crystal; space group; method; remark; result
rhombohedral Zr4NbC3N2; R-3m; SevenNet-0 (machine-learned potential); without LO-TO splitting; highest optical phonon frequency at Γ 599 cm^-1
Ti3TaIn2C2; P3m1; DFT (LDA); doubtful: it includes the strain energy of another functional's geometry; E_form -0.71 eV per atom